{"formula": "scandium lead niobium oxide ScPb2NbO6", "sg": "Pmm2", "case": "under uniaxial strain of +1.5% in the [010] direction, other dimensions fixed", "xc": "r²SCAN", "total energy per atom referenced to zero strain [meV atom⁻¹]": 1.846, "uniaxial stress (tension positive) [GPa]": 3.246}
{"formula": "cadmium magnesium gallium oxide CdMgGa4O8", "sg": "F-43m", "case": "+2% biaxial strain in (001), no Poisson relaxation", "xc": "SevenNet-0 (machine-learned potential)", "total energy per atom referenced to zero strain [meV atom⁻¹]": 9.151, "avg. in-plane stress (+ = tension) [GPa]": 6.127}